First-principles data

Crystal  Symmetry  System  Functional  Remark  Configurational energy (P2/m ordering taken as zero) [meV/atom]
HfZrTiN3  P21/m  -  WC  doubtful: it includes the strain energy of another functional's geometry  -2.372
Ca<sub>2</sub>LaInS<sub>4</sub>  Imma  Imma atomic arrangement with 46% mixed pairs  vdW-DF-C09  doubtful: it includes the strain energy of another functional's geometry  0.449